the trigonal ordered In<sub>0.5</sub>Ga<sub>0.5</sub>P (11-20) surface in No. 156 (d<sub>slab</sub> = 4.0 Å) was studied in LDA, where its CBM depth below vacuum equals 4.1 eV. The (11-20) surface of MgCdSSe in P3m1 (6.3 Å film) was studied in HSE06@PBE, where its CBM depth below vacuum equals 3.4 eV.